{"formula": "orthorhombic Mg3TeSe2", "sg": "Immm", "case": "biaxially strained by +2% in the (010) plane", "xc": "RS-DDH", "computed smallest direct gap [eV]": 1.536}